Calculated properties

According to r2SCAN meta-GGA, Sc2FeCo2 in Immm, No. 71 has a d ln μ/d ln V of the magnetic moment μ of 1.17 and a bulk modulus of 114 GPa.

According to HSE06 hybrid DFT, Sr3Mn2TcO9 in P-3m1, No. 164 has a maximum absolute site-projected moment within Mn spheres of 3.09 μ_B and a maximum absolute site-projected moment within Tc spheres of 1.01 μ_B.

According to r2SCAN meta-GGA, La3Ni2Sn3 in Cmcm, No. 63 has an average La Bader charge of 1.38 e, an average Ni Bader charge of -0.75 e and an average Sn Bader charge of -0.89 e.

At the r²SCAN+rVV10 level, La4CTe2S in P2/m, No. 10 shows a maximum ρλ over the transport axes of 72.2 ×10⁻¹⁶ Ω m².

At the r2SCAN meta-GGA level, ScHf3Co4 in Pmmm shows a computed band gap Eg of 0.00 eV.

According to r²SCAN+rVV10, RbCuScSe3 in Cmcm has a ħω_p (intraband, unscreened) of 2.05 eV, a smallest eigenvalue of the unscreened plasma frequency tensor of 0.74 eV, a lowest plasmon energy ħω_pl of 14.34 eV, a solar absorptance of an opaque sample of 71 %, a visible light transmittance of a 10 nm film of 81 % and a width of the hyperbolic region of 0.66 eV.

According to r2SCAN meta-GGA, Hf2Zr2Ni2In5 in P2/m, No. 10 has a reflectivity at 450 nm of 51 %, a reflectivity at 550 nm of 52 %, a reflectivity at 633 nm of 53 % and a reflectivity at 650 nm of 54 %.

According to r2SCAN meta-GGA, V4Ru3Rh in P4/mmm, No. 123 has a compression modulus of 245 GPa.

At the r2SCAN meta-GGA level, NiZn2Ga in P63/mmc, No. 194 shows an ε1 at 633 nm of 6.8 and an imaginary part of the relative permittivity at 633 nm of 21.

At the r²SCAN+rVV10 level, CaPb2SnS4 in P2/m, No. 10 shows a computed band gap Eg of 0.23 eV.

At the r2SCAN meta-GGA level, Pt5Zn4In in P4/mmm, No. 123 shows a maximum ρλ over the transport axes of 15.3 ×10⁻¹⁶ Ω m².

According to r2SCAN meta-GGA, Ni2TaAl in P63/mmc, No. 194 has a reflectivity at 450 nm of 53 %, a reflectivity at 550 nm of 54 %, a reflectivity at 633 nm of 48 % and a reflectivity at 650 nm of 47 %.

At the r2SCAN meta-GGA level, the 237Np Mössbauer spectrum of SrAcNpN4 in I4mm shows a Np Mössbauer shift δ (w.r.t. NpAl2) of -74 mm/s.

According to r2SCAN meta-GGA, V12RuGa3 in Pmmm, No. 47 has a V/N of 13.4 Å³ per atom.

At the r2SCAN meta-GGA level, V6PtIn in Pm-3, No. 200 shows an ε″ (interband, 0.5 eV) of 85, an ε″ (interband, 0.75 eV) of 59, an ε″ (interband, 1 eV) of 52, an ε″ (interband, 1.25 eV) of 46, an ε″ (interband, 1.5 eV) of 42 and an ε″ (interband, 2 eV) of 31.

At the r²SCAN+rVV10 shifted to the HSE06 gap level, HgAl2Te3S in P1, No. 1 shows a long-wavelength index of refraction of 2.74, a high-frequency dielectric constant ε∞ of 7.51, a n at 589 nm of 3.19, an optical birefringence (λ → ∞) of 0.168, a double refraction for 589 nm light of 0.459 and a photon energy at which the direct absorption coefficient reaches 1 μm⁻¹ of 2.11 eV.

At the r2SCAN meta-GGA level, Sc4SiC2Sb in P-6m2, No. 187 shows an average Sc Bader charge of 1.66 e, an average Si Bader charge of -1.27 e, an average C Bader charge of -2.21 e and an average Sb Bader charge of -0.97 e.

At the r2SCAN meta-GGA level, La5Ta2O12 in C2/m, No. 12 shows an effective mass of electrons along the crystallographic b axis of 2.9 m_0 and a me* (2° from [001]) of 8.7 m_0.

According to r²SCAN+rVV10, C7H14O6P2 in C2/c, No. 15 has a splitting of the top two valence bands of 0.00 eV.

At the HSE06 hybrid DFT level, KBa3NpS6 in R-3c, No. 167 shows a computed band gap Eg of 1.89 eV.

According to r2SCAN meta-GGA, TaPd5Zn in P4/mmm has an average volume of tantalum atoms by Bader partitioning of 12.8 Å3, an average volume of palladium atoms by Bader partitioning of 16.9 Å3 and an average volume of zinc atoms by Bader partitioning of 11.6 Å3.

According to r²SCAN+U, Ba2AmWO6 in C2/m has an E above hull of 20 meV per atom and a density of 8.52 g/cc.

According to r2SCAN meta-GGA, HfH2S in R3m, No. 160 has a V/N of 10.9 Å³ per atom.

According to r2SCAN meta-GGA, KAsBrF3 in P-1, No. 2 has a hole effective mass at 13° from the b axis of 2.8 m_0 and a mh* (4° from a) of 9.9 m_0.

According to r²SCAN + spin-orbit coupling, C18H16BrN in P-1, No. 2 has a spin splitting ΔEVB of 0.00 meV, a VB spin-splitting coefficient α of 0.00 eV Å, a conduction band spin-splitting energy of 0.00 meV and a conduction-band spin-splitting coefficient α of 0.00 eV Å.

According to r²SCAN+U, YMo16O44 in P1, No. 1 has a C24 of -4.2 GPa, a C25 of -0.5 GPa, a C26 of 0.3 GPa, a C34 of -1.5 GPa, a C35 of 0.5 GPa and a C36 of 0.7 GPa.

At the r2SCAN meta-GGA level, Dy2Ru3Ge5 in Ibam, No. 72 shows a Dy-5d N(EF) per eV per Dy atom of 0.12, a Ru-4d N(EF) per eV per Ru atom of 0.21, a Ge-4s N(EF) per eV per Ge atom of 0.010 and a Ge-4p N(EF) per eV per Ge atom of 0.086.

At the r²SCAN+rVV10 level, Ag2CdGeCl6 in R3 shows a me* (DOS) of 2.0 m_0, a CB effective density of states at room temperature of 7.1e+19 cm^-3, a CB1–CB2 separation of 1.05 eV, a hole mass of 1.9 m_0, a density of states effective mass of holes of 4.1 m_0 and an effective density of states for holes at room temperature of 2e+20 cm^-3.

At the r²SCAN+U level, Rb2NiNp3O12 in C2/m, No. 12 shows a V/N of 17.1 Å³ per atom.

According to r2SCAN meta-GGA, NbFe4In in F-43m, No. 216 has a d ln μ/d ln V of the magnetic moment μ of 1.12 and a bulk modulus of 150 GPa.

According to r2SCAN meta-GGA, Pd8SbSe2 in C2/m, No. 12 has an ε″ (interband, 3 eV) of 11 and an ε″ (interband, 5 eV) of 5.3.

According to r2SCAN meta-GGA, NaSrZn2F8 in I-4, No. 82 has a maximum ρλ over the transport axes of 120 ×10⁻¹⁶ Ω m² and a spin polarization P of the electric current of -100 %.